DFT results

Calculations on δ-Pd2Al3 with r2SCAN yield a ρ of 6.13 g/cm3, an energy relative to the most stable decomposition products of -43 meV/atom, a cohesive energy (E_coh) of 4.60 eV atom⁻¹ and a total DOS at the Fermi energy of 0.22 per eV per atom. Measurements on it find a density of 6.132 g/cm³ (X-ray). With the Bethe-Salpeter equation (on r2SCAN's bands), we obtain for cubic perovskite LiBaH3 a S_1 exciton binding energy (BSE) of 0.193 eV, a first bright exciton energy above S_1 of 0.000 meV, an energy spacing from the lowest singlet exciton (S_1) to the first nondark one of 0.000 meV, a total oscillator strength f_tot of the first bright exciton of 1.24 per nm³, a f_osc (first bright exciton, optimal polarization) of 1.2 per nm³ and a singlet–triplet energy gap ΔE_ST of 27.5 meV.